DFT results

With r2SCAN, we obtain for the (010) face of orthorhombic Rh6NiAl5 (space group Cmmm) (thickness t = 12.6 Å) a density of states within about 0.2 eV of the Fermi energy of 0.413 states/eV per atom, a degree of spin polarisation around EF of -26.97 % and a largest local spin magnetic moment μ_spin of 1.002 μB.
Calculations on the (100) face of tetragonal SrMnPdAs2 (space group I-4m2) (thickness t = 6.2 Å) with r2SCAN yield a density of states within about 0.2 eV of the Fermi energy of 0.384 states/eV per atom, a degree of spin polarisation around EF of 13.53 % and a largest local spin magnetic moment μ_spin of 3.956 μB.
Calculations on the (10-10) face of rhombohedral Sc4Rh2CuZn (space group R-3m) (thickness t = 5.3 Å) with r2SCAN+rVV10 yield a density of states within about 0.2 eV of the Fermi energy of 0.830 states/eV per atom.
Calculations on BaPt4Si4 (space group I4/m) with MS0 yield a density of states within about 0.2 eV of the Fermi energy of 0.238 states/eV per atom.
With HSE06, we obtain for the (110) face of cubic MnFe2Ge (space group F-43m) (thickness t = 7.9 Å) a density of states within about 0.2 eV of the Fermi energy of 0.287 states/eV per atom, a degree of spin polarisation around EF of 7.85 % and a largest local spin magnetic moment μ_spin of 3.861 μB.
With PBEsol, we obtain for the (001) face of orthorhombic V2Ru2Ga (space group Cmcm) (thickness t = 8.3 Å) a density of states within about 0.2 eV of the Fermi energy of 0.891 states/eV per atom.
With HSE06, we obtain for the (001) surface of V2MoAu (space group P4/nmm) (12.3 Å film) a density of states within about 0.2 eV of the Fermi energy of 0.529 states/eV per atom.
With vdW-DF3-opt2, we obtain for tetragonal ScZr4In5 (space group P4/mmm) a density of states within about 0.2 eV of the Fermi energy of 0.781 states/eV per atom.
Calculations on the (110) face of tetragonal La2AsSb (space group P4/mmm) (thickness t = 9.4 Å) with PBEsol yield a density of states within about 0.2 eV of the Fermi energy of 0.076 states/eV per atom.
With LDA, we obtain for the (101) face of tetragonal LaSc5Zn4 (space group P4/mmm) (thickness t = 9.8 Å) a density of states within about 0.2 eV of the Fermi energy of 1.295 states/eV per atom.
Calculations on the (100) face of tetragonal Zr2Co2Al (space group P4/mbm) (thickness t = 13.7 Å) with r2SCAN+rVV10 yield a density of states within about 0.2 eV of the Fermi energy of 0.785 states/eV per atom.
Calculations on the (010) face of monoclinic VMoAs4 (space group Cm) (thickness t = 8.2 Å) with r2SCAN yield a density of states within about 0.2 eV of the Fermi energy of 0.346 states/eV per atom.